| compound | symmetry | system | method | calculated smallest direct gap [eV] | total energy per atom referenced to zero strain [meV/atom] | shear stress τ [GPa] |
|---|---|---|---|---|---|---|
| In3Al2P3Sb2 | #160 | [11-20], [0001] shear strain component = +0.75% | HSE12+SOC | 0.215 | 0.145 | 0.232 |